According to HSE06 with spin-orbit coupling where it matters, averaged at 300 K, over all directions, AlBeMgAgTe₄ in No. 82 has a direction-averaged hole mass from HSE06 of 0.62 mₑ.